First-principles data

When the neutral point defect Gd_In in L21 GdAu2In (32-atom cell, μ_i = μ_i(pure element)) is calculated with DFT (PBEsol), the formation energy is -0.27 eV.
We ran DFT-LDA on the (110) surface of In2AlP3 (space group Cmc21) (4.0 Å film) (remark: doubtful: it includes the strain energy of another functional's geometry) and found that its surface energy is 0.67 J/m².
When Mn3WO6 (space group R3) is calculated with r²SCAN+rVV10, the theoretical widest gap near the Fermi level is 1.771 eV and the theoretical gap between filled and empty levels is 1.771 eV.
When Cu substituting for Pd (site 2 of 3) in La2Pd4AgSi3 (space group P-4m2) (1 in 16) is calculated with AM05, the density of states within about 0.4 eV of the Fermi level is 0.564 states/eV per atom.
We ran DFT (r2SCAN) on TaNbW2Co12 (space group P3m1) and found that its density of states within about 0.4 eV of the Fermi level is 0.814 states/eV per atom.
We ran PET-OMat-S (machine-learned potential) on SrMgPd2Ga (space group I-4m2) and found that its volume is 21.5 Å³ per atom.
When Rb3TaS2Se2 (space group Fmm2) is calculated with DFT (r2SCAN), the volume is 34.8 Å³ per atom.
We ran DFT (PBEsol) on orthorhombic Ba2SiO4 (space group Pnma) and found that its formation energy is -3.08 eV per atom. As measured, it has a formation enthalpy of -2284.9 kJ/mol (298 K).
When the (010) facet of NbVSb4 (space group Cm) (film 3.6 angstroms in thickness) is calculated with DFT (r2SCAN), the theoretical band gap is 0.00 eV.
We ran DFT-LDA on the (110) facet of Co2AgAl3 (space group P4/mmm) (film 10.0 angstroms in thickness) (remark: doubtful: it includes the strain energy of another functional's geometry) and found that its surface energy is 1.98 J/m².
When the (110) facet of Mg2TaN3 (space group C2/c) (film 9.9 angstroms in thickness) is calculated with r²SCAN+SOC, the theoretical band gap is 2.37 eV.
We ran SCAN on the (100) facet of ordered PbSe0.5Te0.5 (space group I4_1/amd) (film 15.7 angstroms in thickness) and found that its electron affinity is 3.86 eV.
We ran hybrid DFT (HSE06) on Mg15Rh3CuHg2 (space group C2/m) and found that its formation energy is -0.26 eV per atom.
When Ag substituting for Mg (10-fold site) in BaMg9Al3 (space group C2/m) (1 in 36) is calculated with DFT (r2SCAN), the substitution energy is -0.51 eV.
When La6GaSb2 (space group P-62m) is calculated with DFT (PBEsol), the volume is 30.5 Å³ per atom.
When the point defect P_S (site 1 of 2) in In3Se2S2 (space group R3m) (1 out of 8) is calculated with DFT (r2SCAN), the substitution energy is 0.35 eV.
When the (10-10) facet of Sc3PtZn3Si2 (space group P-62m) (film 22.5 angstroms in thickness) is calculated with hybrid DFT (HSE06) (remark: doubtful: it includes the strain energy of another functional's geometry), the surface energy is 1.63 J/m².
When the (101) facet of Sc3PdNi2 (space group P4/mmm) (film 12.0 angstroms in thickness) is calculated with DFT (r2SCAN), the surface energy is 1.84 J/m².
We ran DFT (PBEsol) on the (100) facet of FeIrPt6 (space group I4/mmm) (film 7.7 angstroms in thickness) and found that its density of states within about 0.2 eV of the Fermi level is 1.164 states/eV per atom, its spin polarisation near the Fermi level is 13.06 % and its largest spin moment on one atom is 3.261 μB.
When ZrSbSe (space group Immm) is calculated with DFT (r2SCAN), the volume is 23.6 Å³ per atom.
When the (100) facet of YRhAu2 (space group I-4m2) (film 6.2 angstroms in thickness) is calculated with DFT (r2SCAN), the work function is 3.82 eV.
We ran DFT-LDA on a neutral Cl vacancy (site 3 of 3) in C3Se2Cl4 (space group P21/m) (36-atom cell) and found that its net spin moment of the cell is 1 μB and its largest spin moment on one atom is 0.827 μB.
When LaBiO4 (space group C2/c) is calculated with DFT (PBEsol) (remark: doubtful), the hole mass (harmonic mean over directions) is 2.221 m_e.
When the (110) facet of Si2CGe (space group Fmm2) (film 6.5 angstroms in thickness) is calculated with TASK, the ionization potential is 4.82 eV.
When Nb24Te7Br (space group Cmmm) (far configuration) is calculated with DFT (r2SCAN) (remark: doubtful), the interaction energy of the pair (negative for attraction) is 0.091 eV.
We ran DFT (PBEsol) on Sr3Mg2Al4 (space group C2/m) and found that its shortest distance between two atoms is 2.722 Å.
We ran DFT (r2SCAN) on the (11-20) facet of Cr4GeC2As (space group P-6m2) (film 4.4 angstroms in thickness) and found that its density of states within about 0.2 eV of the Fermi level is 0.520 states/eV per atom, its spin polarisation near the Fermi level is 34.03 % and its largest spin moment on one atom is 1.822 μB.
When the (001) facet of FeSb2 (space group Pnnm) (film 7.8 angstroms in thickness) is calculated with DFT (PBEsol) (remark: doubtful), the mean distance to the nearest neighbour is 2.463 Å, the distance between the film's outermost nuclei is 6.177 Å and the shortest distance between two atoms is 2.430 Å.
We ran HSE06+D3(BJ) on HfZrCl4Br4 (space group P2) and found that its volume is 29.1 Å³ per atom.
We ran TM on LaYO3 (space group P-6m2) and found that its volume is 20.6 Å³ per atom.
When the (100) facet of Sc2Ni2Si (space group Immm) (film 5.8 angstroms in thickness) is calculated with DFT (r2SCAN), the surface energy is 1.88 J/m².
We ran HISS on the (010) facet of Ba2CaTaO6 (space group C2/m) (film 5.9 angstroms in thickness) (remark: doubtful: it includes the strain energy of another functional's geometry) and found that its surface energy is 1.04 J/m².